DFT results

transition-state theory on ωB97M-V//r2SCAN+rVV10 gives the reaction Ru(chd)(CO)2* + H2 → Ru(chd)(CO)(H2)* + CO on β-Si3N4(0001) with 6.0 OH and 6.0 NH per nm², carrying the product of Ru(chd)(CO)3 → Ru(chd)(CO)2* + CO (1.50 nm² cell, gas at 10 Pa) (remark: not checked against measurements; the reference surface relaxed to a lower form; the slab has a lower form; with estimated vibrations) a log10 k_fwd (k_fwd in s⁻¹, adsorbed reactant) at 250 °C of -3.3.
transition-state theory on optB88-vdW//r2SCAN+rVV10 predicts that the reaction Hf(NEtMe)4 → Hf(NEtMe)3* + NEtMe* (with further changes of bonds; Hf(NEtMe)4 = tetrakis(ethylmethylamido)hafnium) on clean (010) surface of orthorhombic NiSi (Pnma, b < a and b < c) (at a gas pressure of 10 Pa, in a 2.26 nm² simulation cell) (remark: r2SCAN+rVV10 missed its lab check on sticking probabilities; other bonds change too; the saddle may be that of another motion; the slab has a lower form; with estimated vibrations) has a log10 k_fwd (k_fwd in s⁻¹, adsorbed reactant) at 250 °C of 1.5.
transition-state theory on rev-vdW-DF2//r2SCAN+rVV10 gives the reaction GeCl4 → GeCl3* + Cl* on amorphous HfO2 with 6.7 OH per nm² (1.19 nm² cell, gas at 10 Pa) (remark: this method missed its lab check on sticking probabilities; a higher saddle may lie on the way; a lower path may exist; one patch of a glass that a learned potential made; with estimated vibrations) a log10 k_fwd (k_fwd in s⁻¹, adsorbed reactant) at 250 °C of 6.8.
transition-state theory on HSE06-D3(BJ)//r2SCAN+rVV10 predicts that the reaction O-H* + Hf(NMe2)4 → O-Hf(NMe2)3* + HNMe2 (Hf(NMe2)4 = tetrakis(dimethylamido)hafnium) at a full inhibitor layer of aniline (bound by aniline + OH* → C6H6N* + H2O; 3.3 per nm²) on hydroxylated hexagonal La2O3(0001), with 10.0 OH per nm² (1.20 nm² cell, gas at 10 Pa) (remark: not checked against measurements; a higher saddle may lie on the way; an unconfirmed saddle; the slab has a lower form; the surface has many forms, and lower ones may exist; with estimated vibrations) has a log10 k_fwd (k_fwd in s⁻¹, adsorbed reactant) at 250 °C of -13.3.
transition-state theory on rev-vdW-DF2//r2SCAN+rVV10 predicts that the reaction [C6H4N3]* + Mo(CO)6 → [C6H4N3]Mo(CO)5* + CO at a full inhibitor layer of benzotriazole (bound by benzotriazole → C6H4N3* + ½ H2; 5.0 per nm²), less one molecule per cell, on bare TiN(100) (1.78 nm² cell, gas at 10 Pa) (remark: not checked against measurements; from a constrained structure, not a true saddle; with estimated vibrations) has a log10 k_fwd (k_fwd in s⁻¹, adsorbed reactant) at 250 °C of -33.1.
transition-state theory on optB88-vdW//r2SCAN+rVV10 gives the reaction [C6H6N]* + HfCl4 → Cl* + [C6H6N]HfCl3* at a full inhibitor layer of aniline (bound by aniline → C6H6N* + ½ H2; 3.7 per nm²) on clean Cu(110) (at a gas pressure of 10 Pa, in a 1.08 nm² simulation cell) (remark: not checked against measurements; the top may be a constrained point on the way into the layer; with estimated vibrations) a log10 k_fwd (k_fwd in s⁻¹, adsorbed reactant) at 250 °C of 6.0.
transition-state theory on rev-vdW-DF2//r2SCAN+rVV10 gives the reaction Cl* + MoOCl4 → MoOCl5* (bound by one of its O in the place of that Cl) on Cl/Si(100)-(2×1) at one Cl per dimer atom (at a gas pressure of 10 Pa, in a 1.18 nm² simulation cell) (remark: this method missed its lab check on sticking probabilities; with estimated vibrations) a log10 k_fwd (k_fwd in s⁻¹, adsorbed reactant) at 250 °C of 2.6.
transition-state theory on ωB97M-V//r2SCAN+rVV10 predicts that the reaction Ru(tmm)(CO)3 → Ru(tmm)(CO)2* + CO (Ru(tmm)(CO)3 = tricarbonyl(trimethylenemethane)ruthenium) at a full inhibitor layer of (3-aminopropyl)triethoxysilane (bound by APTES + H* → SiC7H18NO2* + C2H6O; 0.7 per nm²) on methylated amorphous SiO2 (a model of SiOCH), with 2.8 Si-CH3 and 1.4 OH per nm² (1.45 nm² cell, gas at 10 Pa) (remark: not checked against measurements; one patch of a glass that a learned potential made; the slab may have a lower form; with estimated vibrations) has a log10 k_fwd (k_fwd in s⁻¹, adsorbed reactant) at 250 °C of -3.4.